Computed values

At the optB88-vdW//rev-vdW-DF2 level, the reaction (CH3)2NNH2* → N(CH3)2* + NH2* on Ir(111) precovered with 2.9 CH2CHCH2 per nm² (1.03 nm² cell) (remark: the same calculation in rev-vdW-DF2 missed its lab check on clean surfaces' barriers; the layer rearranges into a higher form than its reference, and a lower one may exist) shows an activation energy from the adsorbed reactant of 0.23 eV and a transition-state destabilization relative to the clean surface, both energies referenced to the gas (positive = less stable) of 0.83 eV.

At the optB88-vdW//rev-vdW-DF2 level, CH3OH(ad) → CH2OH(ad) + H(ad) on EtCp/Mo(110) (EtCp precoverage 2.3 × 10¹⁴ cm⁻²) (1.75 nm² cell) (remark: the same calculation in rev-vdW-DF2 missed its lab check on clean surfaces' barriers) shows an activation energy from the adsorbed reactant of 0.81 eV and a reverse Ea relative to isolated adsorbed products of 1.27 eV.

According to RPBE//rev-vdW-DF2, the reaction Rh(acac)(cod)* → Rh(cod)* + acac* on Rh(211) precovered with 7.9 O per nm² (1.78 nm² cell, acac: acetylacetonate, cod: 1,5-cyclooctadiene) (remark: the surface itself rearranges; only an estimate, as no saddle converged; the reactant is unbound in this method, so this means little) has an activation energy from the adsorbed reactant of 0.78 eV.

At the optB88-vdW//rev-vdW-DF2 level, the reaction Ru(C2H5)Cp(CO)2* → Ru(C2H4)Cp(CO)2* + H* on Ru(10-15) precovered with 8.9 O per nm² (1.69 nm² cell) (remark: the same calculation in rev-vdW-DF2 missed its lab check on clean surfaces' barriers; the layer rearranges into a higher form than its reference, and a lower one may exist; the layer has a lower arrangement that the search missed; the search may have missed a lower arrangement of the layer; further bonds break past the saddle) shows an activation energy from the adsorbed reactant of 1.54 eV.